According to r2SCAN, the 119Sn Mössbauer spectrum of Sn2AuPtLa in P4/nmm, No. 129 has a ⟨δ⟩ relative to CaSnO3 or SnO2 of 1.65 mm/s.

At the r2SCAN level, the 119Sn Mössbauer spectrum of Sn3Zr2Sc4C3 in C2/c, No. 15 shows a ⟨δ⟩ relative to CaSnO3 or SnO2 of 2.18 mm/s.

According to r2SCAN+rVV10, the 119Sn Mössbauer spectrum of Sn4AuTe5 in I4/mmm, No. 139 has a ⟨δ⟩ relative to CaSnO3 or SnO2 of 3.30 mm/s.

At the r2SCAN level, the 119Sn Mössbauer spectrum of Sn3Pd2Sr in C2/m, No. 12 shows a ⟨δ⟩ relative to CaSnO3 or SnO2 of 2.03 mm/s.

According to r2SCAN, the 119Sn Mössbauer spectrum of Ba2Pt3ZnSn4 in P-4m2 has a ⟨δ⟩ relative to CaSnO3 or SnO2 of 1.84 mm/s.

At the r2SCAN level, the 119Sn Mössbauer spectrum of Sn5O25P6 in R-3, No. 148 shows a ⟨δ⟩ relative to CaSnO3 or SnO2 of -0.13 mm/s.

At the r2SCAN+rVV10 level, the 119Sn Mössbauer spectrum of Sn2BeMgAs4 in I-4, No. 82 shows a ⟨δ⟩ relative to CaSnO3 or SnO2 of 1.77 mm/s.

According to r2SCAN, the 119Sn Mössbauer spectrum of Sn4Ca5 in C2/m, No. 12 has a ⟨δ⟩ relative to CaSnO3 or SnO2 of 1.94 mm/s.

At the r2SCAN level, the 119Sn Mössbauer spectrum of Au4InSn5 in Immm shows a ⟨δ⟩ relative to CaSnO3 or SnO2 of 2.40 mm/s.

According to r2SCAN, the 119Sn Mössbauer spectrum of Sn3Zn5Sr2 in P4mm, No. 99 has a ⟨δ⟩ relative to CaSnO3 or SnO2 of 1.90 mm/s.

At the r2SCAN level, the 119Sn Mössbauer spectrum of Sn4PtIrBa2 in Amm2, No. 38 shows a ⟨δ⟩ relative to CaSnO3 or SnO2 of 1.97 mm/s.

At the r2SCAN level, the 119Sn Mössbauer spectrum of TiZnSn in Amm2 shows a ⟨δ⟩ relative to CaSnO3 or SnO2 of 1.81 mm/s.